Hf3Si2 (P4/mbm) was studied in RPBE//rev-vdW-DF2 (remark: not checked against measurements), where its Gibbs energy of formation, harmonic approximation, 200 °C equals -0.756 eV per atom, its Gibbs energy of formation, harmonic approximation, 300 °C equals -0.752 eV per atom and its Gibbs energy of formation, harmonic approximation, 400 °C equals -0.748 eV per atom.
B2 RhZn was studied in rev-vdW-DF2 (remark: not checked against measurements), where its Gibbs energy of formation, harmonic approximation, 200 °C equals -0.351 eV per atom, its Gibbs energy of formation, harmonic approximation, 300 °C equals -0.347 eV per atom and its Gibbs energy of formation, harmonic approximation, 400 °C equals -0.343 eV per atom.
Within rev-vdW-DF2, beta-MoCl3 (remark: not checked against measurements; open d shells are described poorly without a U) is found to have a ΔGf(200 °C) from Mo(s) and Cl2(g, 1 bar), harmonic approximation of -0.748 eV per atom, a ΔGf(300 °C) from Mo(s) and Cl2(g, 1 bar), harmonic approximation of -0.687 eV per atom and a ΔGf(400 °C) from Mo(s) and Cl2(g, 1 bar), harmonic approximation of -0.627 eV per atom.
Within r2SCAN+rVV10//rev-vdW-DF2, epsilon-Cu15Si4 (remark: not checked against measurements) is found to have a Gibbs energy of formation, harmonic approximation, 200 °C of -0.106 eV per atom, a Gibbs energy of formation, harmonic approximation, 300 °C of -0.110 eV per atom and a Gibbs energy of formation, harmonic approximation, 400 °C of -0.113 eV per atom.
B6O (R-3m) was studied in r2SCAN+rVV10//rev-vdW-DF2 (remark: not checked against measurements), where its ΔGf(200 °C) in the harmonic approximation, relative to α-B and O2(g) at 1 bar equals -0.680 eV per atom, its ΔGf(300 °C) in the harmonic approximation, relative to α-B and O2(g) at 1 bar equals -0.665 eV per atom and its ΔGf(400 °C) in the harmonic approximation, relative to α-B and O2(g) at 1 bar equals -0.650 eV per atom.
Within rev-vdW-DF2, Zr3O (R-3c) (remark: not checked against measurements) is found to have a ΔGf(200 °C) from Zr(s) and O2(g, 1 bar), harmonic approximation of -1.352 eV per atom, a ΔGf(300 °C) from Zr(s) and O2(g, 1 bar), harmonic approximation of -1.324 eV per atom and a ΔGf(400 °C) from Zr(s) and O2(g, 1 bar), harmonic approximation of -1.296 eV per atom.
MoBr3 (P63/mcm) was studied in optB88-vdW//rev-vdW-DF2 (remark: not checked against measurements; has imaginary modes; open d shells are described poorly without a U), where its ΔGf(200 °C) from Mo(s) and Br2(g, 1 bar), harmonic approximation equals -0.567 eV per atom, its ΔGf(300 °C) from Mo(s) and Br2(g, 1 bar), harmonic approximation equals -0.510 eV per atom and its ΔGf(400 °C) from Mo(s) and Br2(g, 1 bar), harmonic approximation equals -0.453 eV per atom.
Within RPBE//rev-vdW-DF2, hexagonal ZrP (remark: not checked against measurements) is found to have a ΔGf at T = 200 °C (harmonic, reference states: solid Zr, black P) of -1.374 eV per atom, a ΔGf at T = 300 °C (harmonic, reference states: solid Zr, black P) of -1.367 eV per atom and a ΔGf at T = 400 °C (harmonic, reference states: solid Zr, black P) of -1.361 eV per atom.
Within r2SCAN+rVV10//rev-vdW-DF2, W2B (I4/mcm) (remark: not checked against measurements) is found to have a Gibbs energy of formation, harmonic approximation, 200 °C of -0.295 eV per atom, a Gibbs energy of formation, harmonic approximation, 300 °C of -0.297 eV per atom and a Gibbs energy of formation, harmonic approximation, 400 °C of -0.300 eV per atom.
Within optB88-vdW//rev-vdW-DF2, Rh7B3 (P63mc) (remark: not checked against measurements) is found to have a Gibbs energy of formation, harmonic approximation, 200 °C of -0.244 eV per atom, a Gibbs energy of formation, harmonic approximation, 300 °C of -0.249 eV per atom and a Gibbs energy of formation, harmonic approximation, 400 °C of -0.254 eV per atom.
Within RPBE//rev-vdW-DF2, WAl5 (P6322) (remark: not checked against measurements) is found to have a Gibbs energy of formation, harmonic approximation, 200 °C of -0.126 eV per atom, a Gibbs energy of formation, harmonic approximation, 300 °C of -0.122 eV per atom and a Gibbs energy of formation, harmonic approximation, 400 °C of -0.117 eV per atom.
brookite TiO2 was studied in r2SCAN+rVV10//rev-vdW-DF2 (remark: not checked against measurements), where its ΔGf(200 °C) from Ti(s) and O2(g, 1 bar), harmonic approximation equals -3.073 eV per atom, its ΔGf(300 °C) from Ti(s) and O2(g, 1 bar), harmonic approximation equals -3.011 eV per atom and its ΔGf(400 °C) from Ti(s) and O2(g, 1 bar), harmonic approximation equals -2.949 eV per atom.
Pd3P (Pnma) was studied in r2SCAN+rVV10//rev-vdW-DF2 (remark: not checked against measurements; counts from a falsely ferromagnetic state of an element), where its ΔGf at T = 200 °C (harmonic, reference states: solid Pd, black P) equals -0.527 eV per atom, its ΔGf at T = 300 °C (harmonic, reference states: solid Pd, black P) equals -0.530 eV per atom and its ΔGf at T = 400 °C (harmonic, reference states: solid Pd, black P) equals -0.534 eV per atom.
B13C2 (R-3m) was studied in rev-vdW-DF2 (remark: not checked against measurements), where its Gibbs energy of formation, harmonic approximation, 200 °C equals -0.095 eV per atom, its Gibbs energy of formation, harmonic approximation, 300 °C equals -0.096 eV per atom and its Gibbs energy of formation, harmonic approximation, 400 °C equals -0.097 eV per atom.
Within rev-vdW-DF2, tetragonal PdO (P42/mmc) (remark: not checked against measurements; counts from a falsely ferromagnetic state of an element) is found to have a ΔGf(200 °C) from Pd(s) and O2(g, 1 bar), harmonic approximation of -0.309 eV per atom, a ΔGf(300 °C) from Pd(s) and O2(g, 1 bar), harmonic approximation of -0.260 eV per atom and a ΔGf(400 °C) from Pd(s) and O2(g, 1 bar), harmonic approximation of -0.212 eV per atom.
Within rev-vdW-DF2, C15 HfZn2 (Fd-3m) (remark: not checked against measurements) is found to have a Gibbs energy of formation, harmonic approximation, 200 °C of -0.193 eV per atom, a Gibbs energy of formation, harmonic approximation, 300 °C of -0.188 eV per atom and a Gibbs energy of formation, harmonic approximation, 400 °C of -0.184 eV per atom.
ZrCl4 (P2/c) was studied in optB88-vdW//rev-vdW-DF2 (remark: not checked against measurements; has imaginary modes), where its ΔGf(200 °C) from Zr(s) and Cl2(g, 1 bar), harmonic approximation equals -1.764 eV per atom, its ΔGf(300 °C) from Zr(s) and Cl2(g, 1 bar), harmonic approximation equals -1.704 eV per atom and its ΔGf(400 °C) from Zr(s) and Cl2(g, 1 bar), harmonic approximation equals -1.645 eV per atom.
MoP (P-6m2) was studied in RPBE//rev-vdW-DF2 (remark: not checked against measurements), where its ΔGf at T = 200 °C (harmonic, reference states: solid Mo, black P) equals -0.631 eV per atom, its ΔGf at T = 300 °C (harmonic, reference states: solid Mo, black P) equals -0.625 eV per atom and its ΔGf at T = 400 °C (harmonic, reference states: solid Mo, black P) equals -0.620 eV per atom.
Within optB88-vdW//rev-vdW-DF2, hexagonal TiB2 (remark: not checked against measurements) is found to have a Gibbs energy of formation, harmonic approximation, 200 °C of -1.035 eV per atom, a Gibbs energy of formation, harmonic approximation, 300 °C of -1.031 eV per atom and a Gibbs energy of formation, harmonic approximation, 400 °C of -1.026 eV per atom.
AlBr3 (P21/c) was studied in rev-vdW-DF2 (remark: not checked against measurements), where its ΔGf(200 °C) from Al(s) and Br2(g, 1 bar), harmonic approximation equals -1.050 eV per atom, its ΔGf(300 °C) from Al(s) and Br2(g, 1 bar), harmonic approximation equals -0.996 eV per atom and its ΔGf(400 °C) from Al(s) and Br2(g, 1 bar), harmonic approximation equals -0.943 eV per atom.
VCl2 (C2/m) was studied in optB88-vdW//rev-vdW-DF2 (remark: not checked against measurements; open d shells are described poorly without a U), where its ΔGf(200 °C) from V(s) and Cl2(g, 1 bar), harmonic approximation equals -1.165 eV per atom, its ΔGf(300 °C) from V(s) and Cl2(g, 1 bar), harmonic approximation equals -1.111 eV per atom and its ΔGf(400 °C) from V(s) and Cl2(g, 1 bar), harmonic approximation equals -1.057 eV per atom.
Within optB88-vdW//rev-vdW-DF2, Mo8P5 (Pm) (remark: not checked against measurements) is found to have a ΔGf at T = 200 °C (harmonic, reference states: solid Mo, black P) of -0.442 eV per atom, a ΔGf at T = 300 °C (harmonic, reference states: solid Mo, black P) of -0.440 eV per atom and a ΔGf at T = 400 °C (harmonic, reference states: solid Mo, black P) of -0.438 eV per atom.
Within r2SCAN+rVV10//rev-vdW-DF2, HfBr4 (C2/c) (remark: not checked against measurements; has imaginary modes) is found to have a ΔGf(200 °C) from Hf(s) and Br2(g, 1 bar), harmonic approximation of -1.504 eV per atom, a ΔGf(300 °C) from Hf(s) and Br2(g, 1 bar), harmonic approximation of -1.444 eV per atom and a ΔGf(400 °C) from Hf(s) and Br2(g, 1 bar), harmonic approximation of -1.384 eV per atom.
MoI4 (Cmc21) was studied in rev-vdW-DF2 (remark: not checked against measurements; open d shells are described poorly without a U), where its ΔGf(200 °C) from Mo(s) and I2(g, 1 bar), harmonic approximation equals -0.157 eV per atom, its ΔGf(300 °C) from Mo(s) and I2(g, 1 bar), harmonic approximation equals -0.094 eV per atom and its ΔGf(400 °C) from Mo(s) and I2(g, 1 bar), harmonic approximation equals -0.032 eV per atom.
B1 TaC was studied in r2SCAN+rVV10//rev-vdW-DF2 (remark: not checked against measurements), where its Gibbs energy of formation, harmonic approximation, 200 °C equals -0.732 eV per atom, its Gibbs energy of formation, harmonic approximation, 300 °C equals -0.731 eV per atom and its Gibbs energy of formation, harmonic approximation, 400 °C equals -0.730 eV per atom.
high-temperature V3O5 was studied in optB88-vdW//rev-vdW-DF2 (remark: not checked against measurements; open d shells are described poorly without a U), where its ΔGf(200 °C) from V(s) and O2(g, 1 bar), harmonic approximation equals -2.287 eV per atom, its ΔGf(300 °C) from V(s) and O2(g, 1 bar), harmonic approximation equals -2.228 eV per atom and its ΔGf(400 °C) from V(s) and O2(g, 1 bar), harmonic approximation equals -2.170 eV per atom.
Within r2SCAN+rVV10//rev-vdW-DF2, RhB (P63/mmc) (remark: not checked against measurements) is found to have a Gibbs energy of formation, harmonic approximation, 200 °C of -0.462 eV per atom, a Gibbs energy of formation, harmonic approximation, 300 °C of -0.466 eV per atom and a Gibbs energy of formation, harmonic approximation, 400 °C of -0.469 eV per atom.
Within rev-vdW-DF2, orthorhombic WF6 (remark: not checked against measurements; has imaginary modes) is found to have a ΔGf(200 °C) from W(s) and F2(g, 1 bar), harmonic approximation of -2.449 eV per atom, a ΔGf(300 °C) from W(s) and F2(g, 1 bar), harmonic approximation of -2.387 eV per atom and a ΔGf(400 °C) from W(s) and F2(g, 1 bar), harmonic approximation of -2.327 eV per atom.
Pd15P2 (R-3) was studied in RPBE//rev-vdW-DF2 (remark: not checked against measurements; counts from a falsely ferromagnetic state of an element), where its ΔGf at T = 200 °C (harmonic, reference states: solid Pd, black P) equals -0.271 eV per atom, its ΔGf at T = 300 °C (harmonic, reference states: solid Pd, black P) equals -0.274 eV per atom and its ΔGf at T = 400 °C (harmonic, reference states: solid Pd, black P) equals -0.276 eV per atom.
NiAs-type VP was studied in optB88-vdW//rev-vdW-DF2 (remark: not checked against measurements), where its ΔGf at T = 200 °C (harmonic, reference states: solid V, black P) equals -0.772 eV per atom, its ΔGf at T = 300 °C (harmonic, reference states: solid V, black P) equals -0.763 eV per atom and its ΔGf at T = 400 °C (harmonic, reference states: solid V, black P) equals -0.755 eV per atom.
Within r2SCAN+rVV10//rev-vdW-DF2, Cu2Al3 (P-3m1) (remark: not checked against measurements) is found to have a Gibbs energy of formation, harmonic approximation, 200 °C of -0.183 eV per atom, a Gibbs energy of formation, harmonic approximation, 300 °C of -0.183 eV per atom and a Gibbs energy of formation, harmonic approximation, 400 °C of -0.182 eV per atom.
Within rev-vdW-DF2, TaCl4 (C2/m) (remark: not checked against measurements) is found to have a ΔGf(200 °C) from Ta(s) and Cl2(g, 1 bar), harmonic approximation of -1.154 eV per atom, a ΔGf(300 °C) from Ta(s) and Cl2(g, 1 bar), harmonic approximation of -1.090 eV per atom and a ΔGf(400 °C) from Ta(s) and Cl2(g, 1 bar), harmonic approximation of -1.027 eV per atom.